Calculations on an O atom (bonded to 3 Ga at 1.82 to 1.97 Å) in amorphous In-Ga-O with In:Ga = 1:1 (defect-free, quenched sample 5) with LAK on r2SCAN geometries (remark: such values missed their lab check; a learned potential made the glass) yield a quadrupole coupling C_Q of ¹⁷O of 4.44 MHz.

With r2SCAN, we obtain for platinum interstitial in hydrogenated silicon nitride glass (SiN:H), 20 at.% hydrogen (charge +3, Fermi level at mid-gap, mean over cells' lowest sites) (remark: not checked against measurements; the glass is a bond-switching model; charge or spin leaves the guest in some cells; the guest binds to a flaw of the glass in some cells) a solution energy (against bulk Pt) of 6.34 eV and a solution energy (against a free Pt atom) of 0.67 eV.

Calculations on the etch step (*O)3SiF + HF(g) + HF(g) → (*O)2SiF2 + *OH + HF(g) (HF breaking the Si-O back bond, with a second HF as the proton's relay) on α-cristobalite SiO2(101) with 4.9 NH2 per nm² (1.63 nm² cell) with HSE06-D3(BJ)//r2SCAN+rVV10 (remark: r2SCAN+rVV10 missed its lab check on barriers; the surface is metastable, as it has a lower form) yield an activation barrier (from the adsorbed state) of 1.49 eV, a transition-state energy (relative to the separated reactants) of 0.24 eV and a reverse barrier (from the adsorbed products) of 0.49 eV.

With optB86b-vdW on r2SCAN geometries, we obtain for Zr substituting for Si in trinickel silicide (Pm-3m, cubic) (remark: not checked against measurements) a solution energy (against bulk Zr and bulk Si) of 0.59 eV.

With HSE06, we obtain for O-vacancy defect near the interface between Al2SiO5 and GaN(0001) (1.1 Å into the amorphous Al2SiO5 from interface 2, the N face, (000-1), of GaN against Al2SiO5, at a site bonded to 2 Al + 1 Si, Fermi level at the VBM of GaN, against O2 molecules) (remark: one site in one model; a lower structure may be missing; not checked against measurements) a formation energy (charge +2) of 0.59 eV.

With rev-vdW-DF2, we obtain for CHOH adsorbed on Mo(110) already carrying 1.7 (CH3)3CN adsorbates per square nanometre (1.75 nm² cell) (remark: this method missed its lab check on clean surfaces) a formation energy (against CH4(g), H2O(g) and H2(g)) of 0.92 eV.

With HSE06 on r2SCAN geometries, we obtain for an O atom (bonded to 2 In and 1 Ga; 3.95 Å from the defect) at an O vacancy holding two H (charge +2; as one H on metal and a hydroxyl; the missing O was bonded to 2 In and 2 Ga; nearest metals Ga at 1.7 Å, In at 2.3 Å, In at 2.4 Å, Ga at 2.6 Å and In at 3.5 Å) in amorphous InGaZnO_x (In/Ga/Zn molar ratio 3/2/1) (remark: such values missed their lab check; a learned potential made the glass; the sign means little, as η is near 1) a quadrupole coupling C_Q of ¹⁷O of -5.84 MHz.

With ωB97M-V/SMD//B3LYP-D4, we obtain for the intermediate for Hf-O bond breaking in wet etching of HfO2 by aqueous H2PO4⁻ (cluster model Hf(OH)3-OHf(OH)3) (3 further explicit waters, etchant at 1 mol/L, a path on which the metal first binds the new group; at this point: with the bond whole and a new group other than water on the metal) a Hf-O Wiberg bond order (bond to the leaving group) of 0.43, an intrinsic atomic orbital charge on the central Hf of 1.70 e and an intrinsic atomic orbital charge on the leaving O of -0.81 e.